Computed values

formula & symmetry & system & functional & remark & result & measured \\
\hline
Hg₅Se₄Te & I4̄m2, tetragonal & +1% axial strain in the [001] direction & Stillinger-Weber (force field) & - & lowest optical phonon at the zone centre (negative if imaginary) 32.90 cm⁻¹ & - \\
ZrCuSiAs & P4/nmm & - & PET-OMAD-S (machine-learned potential) & - & volume 15.7 Å³ per atom & - \\
GeHfNiSi & Pmn2₁, orthorhombic & - & PBEsol & - & lattice constant a 3.879 Å; lattice constant b 5.713 Å; lattice constant c 5.289 Å; density 9.575 g/cm³; mean distance to the nearest neighbour 2.435 Å; shortest distance from Ni to its first shell of neighbours 2.327 Å & - \\
MoSe₄Te₄W₃ & Pmm2, orthorhombic & -1% axial strain in the [001] direction & PBEsol & doubtful & hole mass (harmonic mean over directions) 0.553 m_e & - \\
C₃Ge₃Pb₂Si₄ & P3m1, trigonal & - & PBEsol & - & calculated band gap 0.00 eV & - \\
LaO₃Y & P3m1, trigonal & +1.2% axial strain in the [11̄00] direction & PBE & - & energy relative to the unstrained cell 0.172 meV/atom; uniaxial stress, positive in tension 0.336 GPa & - \\
CTa & P6₃/mmc, hexagonal & B4-type starting model & LDA & - & density 12.69 g/cm³; mean distance to the nearest neighbour 2.111 Å; lattice constant a 3.656 Å; lattice constant c 4.362 Å; shortest distance from Ta to another atom 2.111 Å & CTa (NaCl type, Fm-3m): density = 14.5 g/cm³ (X-ray density) \\
fluorite CaF₂ & - & - & PBE0 & - & calculated band gap 9.95 eV & band gap = 12.0 eV (298 K) \\